Computed values

At the PET-OMat-S (machine-learned potential) level, BeZnS2 [R3m] shows an atomic volume of 17 A^3/atom.

At the GFN1-xTB (tight binding) level, SnSi3Ge4 [Cm] shows an atomic volume of 24 A^3/atom.